crystal; symmetry; functional; result
CsCl-type MgRh; -; DFT-PBE; "Drude plasma energy (mean over directions) 6.766 eV; resistivity times mean free path, ρλ (mean over directions) 7.948 10⁻¹⁶ Ω m²"
La3PbC; Pm-3m; DFT-PBEsol; "Drude plasma energy (mean over directions) 2.813 eV; resistivity times mean free path, ρλ (mean over directions) 26.23 10⁻¹⁶ Ω m²; Poisson's ratio (Hill average) 0.233; longitudinal speed of sound in a polycrystal 3.966 km/s; transverse speed of sound in a polycrystal 2.339 km/s; elastic Debye temperature 255.4 K"
AgCo3; Pmmm; DFT-PBEsol; "Drude plasma energy (mean over directions) 6.126 eV; resistivity times mean free path, ρλ (mean over directions) 7.131 10⁻¹⁶ Ω m²; Poisson's ratio (Hill average) 0.324; longitudinal speed of sound in a polycrystal 5.306 km/s; transverse speed of sound in a polycrystal 2.710 km/s; elastic Debye temperature 394.1 K"
YCu; Pm-3m; DFT-PBEsol; "Drude plasma energy (mean over directions) 5.248 eV; resistivity times mean free path, ρλ (mean over directions) 11.09 10⁻¹⁶ Ω m²"
HfVMoC2; R3m; DFT-PBE; "Drude plasma energy (mean over directions) 3.728 eV; Drude plasma energy (in the basal plane) 3.801 eV; Drude plasma energy (along c) 3.576 eV; resistivity times mean free path, ρλ (mean over directions) 17.37 10⁻¹⁶ Ω m²; resistivity times mean free path, ρλ (in the basal plane) 16.77 10⁻¹⁶ Ω m²; resistivity times mean free path, ρλ (along c) 18.73 10⁻¹⁶ Ω m²"
Ag2CuAl2; I4/mmm; DFT-PBEsol; "Drude plasma energy (mean over directions) 7.292 eV; Drude plasma energy (in the basal plane) 7.130 eV; Drude plasma energy (along c) 7.606 eV; resistivity times mean free path, ρλ (mean over directions) 11.39 10⁻¹⁶ Ω m²; resistivity times mean free path, ρλ (in the basal plane) 11.71 10⁻¹⁶ Ω m²; resistivity times mean free path, ρλ (along c) 10.79 10⁻¹⁶ Ω m²"
CdIn2; Fm-3m; DFT-PBE; "Drude plasma energy (mean over directions) 7.274 eV; resistivity times mean free path, ρλ (mean over directions) 11.02 10⁻¹⁶ Ω m²; Poisson's ratio (Hill average) 0.427; longitudinal speed of sound in a polycrystal 2.400 km/s; transverse speed of sound in a polycrystal 0.854 km/s; elastic Debye temperature 94.42 K"